Simulation summary

According to PET-OMat-S+D3(BJ) (machine-learned potential), the V_{Br}× defect (site 1 of 8) in Br12 Ca2 Hf1 Th1 (space group Pmm2, orthorhombic) (32-atom cell, chemical potentials of the pure elements) has a ΔE_f of 2.32 eV. At the MN15 level, In1 Sb5 Te9 (space group P3m1, trigonal) shows a theoretical max. energy gap near E_F of 1.289 eV and a theoretical energy of the lowest unoccupied state relative to the highest occupied state of 1.289 eV. According to optB88-vdW, the V_{S}× defect (site 4 of 6) in Hf1 S6 Se4 Sn4 (space group P3m1, trigonal) (45-atom cell, chemical potentials of the pure elements) (remark: doubtful: it includes the strain energy of another functional's geometry) has a ΔE_f of 1.29 eV. According to LDA, the Sn_{Si} defect (next to 3 Pd, 1 Si and 5 Ti) in Pd1 Si2 Ti2 (space group C2/m, monoclinic) (substitution level 1/12) has an electronic DOS in a window of about ±0.4 eV centered on the Fermi energy of 0.653 states/eV per atom. According to HSE06, Ti3Ir (space group Fm-3m) (remark: doubtful: it includes the strain energy of another functional's geometry) has an E_form of -0.53 eV/atom. At the r2SCAN level, Hg2 Mg1 O3 (space group Cmc2₁, orthorhombic) shows an a-axis lattice constant of 10.69 Å, a b lattice parameter of 6.236 Å, a cell length c of 5.586 Å, a theoretical density of 8.445 g cm⁻³, an average nearest-neighbour interatomic distance of 2.055 Å and a mean bond length at the Hg site for 4-fold coordination of 2.284 Å. According to HSE06, O5 S1 Ta2 Zn1 (space group Pm, monoclinic) (distant dopant pair) has an a-axis lattice constant of 4.915 Å, a b lattice parameter of 9.819 Å, a cell length c of 4.892 Å and a shortest S···S pair distance d_min of 5.369 Å. According to PBEsol+SOC, the Ge1 Ir1 Mn1 Ru1(110) surface (space group F4̄3m, cubic) (slab thickness = 4.2 Å) (remark: doubtful: it includes the strain energy of another functional's geometry) has a surface energy of 2.09 J/m². According to r2SCAN+D3(BJ), a neutral Se vacancy (site 4 of 7) in Hf4SSe7 (space group P3m1) (36-atom cell) (remark: doubtful: the moment doesn't fit the electron count, so bands are partly filled on this k-mesh) has a theoretical max. energy gap near E_F of 0.234 eV and a theoretical energy of the lowest unoccupied state relative to the highest occupied state of 0.000 eV. According to MVS, the antiferroelectric KCN(001) surface (slab thickness = 5.3 Å) has a theoretical minimum direct energy gap of 6.445 eV. According to HSE06, Pd substituting for Ir in Sr2IrNi (space group R3m) (1 in 7) has an electronic DOS in a window of about ±0.4 eV centered on the Fermi energy of 0.484 states/eV per atom. At the r2SCAN+rVV10 level, Cr substituting for Mn in a sheet of CaMnCl4 (1 in 6) shows a net μ_spin per cell of 29 Bohr magnetons and a largest atomic spin magnetic moment of 4.590 Bohr magnetons. According to TM, the ordered PbSe₀.₅Te₀.₅(100) surface (space group Pmn2₁, orthorhombic) (slab thickness = 11.4 Å) (remark: doubtful: it includes the strain energy of another functional's geometry) has a surface energy of 0.42 J/m². At the MACE-MPA-0 (machine-learned potential) level, ordered Hg₀.₆Zn₀.₄Te (space group I4̄m2, tetragonal) shows a stiffness matrix element C44 of 22.15 GPa, a Poisson's ratio (Voigt–Reuss–Hill average) of 0.316, a longitudinal sound speed in the polycrystalline material of 2.966 km/s, a speed of sound (shear waves, polycrystal) of 1.538 km/s and an elastic-constant Debye temperature T_D of 158.2 K. At the LDA level, Ba2Au3Si (space group Pmm2) shows an electronic DOS in a window of about ±0.4 eV centered on the Fermi energy of 0.549 states/eV per atom. At the mBEEF level, the Sr_{Ba} defect (next to 2 Pt and 1 S) in Ba8 Pt3 S1 (space group R3̄m, rhombohedral) (12.5% Sr substitution) shows an electronic DOS in a window of about ±0.4 eV centered on the Fermi energy of 0.692 states/eV per atom. According to HSE06, a (101)-cut slab of O1 Sc2 (≈12 Å thick, Sc → La substitution at the outermost Sc sites) has a theoretical E_g of 0.00 eV. At the r2SCAN level, Ba substituting for Lu in LuPO4 (space group I41/a) (1 in 4) shows a net μ_spin per cell of 1 Bohr magnetons and a largest atomic spin magnetic moment of 0.269 Bohr magnetons. According to HSE06, Ti2C (space group I41/amd) has an electronic DOS in a window of about ±0.4 eV centered on the Fermi energy of 0.315 states/eV per atom. According to HISS, As2 Ba1 Hf1 (space group C2/m, monoclinic) has a mean atomic volume of 26.5 A^3/atom. According to r2SCAN, As2 In4 P1 Sb1 (space group I4̄2m, tetragonal) has a theoretical minimum direct energy gap of 0.199 eV. At the PBEsol level, the V_{Al}× defect (site 1 of 2) in ordered Ga₀.₆₂₅Al₀.₃₇₅P (space group Pmm2, orthorhombic) (32-atom supercell) shows an average outward breathing displacement of the defect's nearest neighbours of -0.209 Å and a largest atomic shift in the host crystal of 0.323 Å. According to r2SCAN+D3(BJ), the Fᵢ× defect in Hf3 S5 Te1 (space group P31m, trigonal) (27-atom cell, chemical potentials of the pure elements) has a ΔE_f of -1.82 eV. According to optPBE-vdW, the Bi2 Pt1 Sr6(101̄0) surface (space group P6̄2m, hexagonal) (slab thickness = 15.2 Å) (remark: doubtful: it includes the strain energy of another functional's geometry) has a surface energy of 0.48 J/m². At the r2SCAN level, Ag2CuAu3I8 (space group C2) shows a mean bond length at the Cu site for 4-fold coordination of 2.587 Å and a mean bond length at the Au site for 4-fold coordination of 2.757 Å. According to HSE06, SrGa2Al (space group Pnma) (remark: doubtful: it includes the strain energy of another functional's geometry) has an E_form of -0.44 eV/atom. According to PBEsol, Mo4 Ta3 (space group R3̄m, rhombohedral) has a minimum optical phonon frequency ω_min at the Γ point (imaginary modes negative) of 133.1 cm^-1. At the HSE03 level, a (001)-cut slab of Ag4 Cu5 (film thickness ~12 Å, {531}-oriented with respect to the parent cubic axes) shows a work function Φ of 4.01 eV. According to HSE06, a neutral O interstitial in YPd9In2 (space group P4/mmm) (24-atom cell, from the pure elements) (remark: doubtful: it includes the strain energy of another functional's geometry) has a ΔE_f of -0.29 eV. At the r2SCAN level, the Pd_{Ni} defect (site 2 of 2) in Al4 Cu1 Ni2 (space group C2/m, monoclinic) (12.5% Pd substitution) shows an electronic DOS in a window of about ±0.4 eV centered on the Fermi energy of 0.288 states/eV per atom. According to r2SCAN+SOC, Ir2 Mg2 Si1 (space group C2/m, monoclinic) has an electronic DOS in a window of about ±0.4 eV centered on the Fermi energy of 0.400 states/eV per atom. At the HSE06 level, S substituting for F (site 2 of 3) in Ba2F5 (space group Ibam) (1 in 20) (remark: doubtful: the average over energy may be far from the value at the Fermi level itself, and can even change the other way) shows an electronic DOS in a window of about ±0.4 eV centered on the Fermi energy of 0.101 states/eV per atom.